Calculated properties

Within r2SCAN+rVV10, the etch step (*O)SiF3 + ClF3(g) → *OClF2 + SiF4(g) (ClF3 breaking the last Si-O back bond; once the site has reacted with 2 HF) on α-cristobalite SiO2(101) with 4.9 single silanols per nm² (1.63 nm² cell) (remark: the saddle covers only a later part of the step) is found to have a Si-F distance at the transition state (a bond that the reaction forms) of 1.72 Å, a O-Cl distance at the transition state (a bond that the reaction forms) of 2.15 Å, a fluorine–chlorine separation in the transition state for the bond that breaks of 2.20 angstrom and a silicon–oxygen separation in the transition state for the bond that breaks of 1.97 angstrom.

The etch step (*Si)(*SiH)2Si• + FNO(g) → (*Si)(*SiH)2SiF + NO(g) (the dangling bond taking F from FNO) on hydrogen-terminated silicon (110) with one Si-H bond per top-layer atom (in-plane cell area of 1.25 nm²) was studied in r2SCAN+rVV10 (remark: other bonds change too), where its Si-F distance at the transition state (a bond that the reaction forms) equals 2.45 Å and its fluorine–nitrogen separation in the transition state for the bond that breaks equals 1.73 angstrom.